Computed values

HAlO$_2$(001) slab [Pa$\bar{3}$], 11.9 Å thin film / GGA-PBEsol / ionisation energy: 7.02 eV
TiNb$_2$MoSi$_8$ [C222], neutral point defect V$_{\mathrm{Si}}$ (next to 1 Mo, 3 Nb, 9 Si and 1 Ti), 24-atom supercell / GGA-PBE / DOS near E$_F$ (about ±0.4 eV): 0.388 states/eV per atom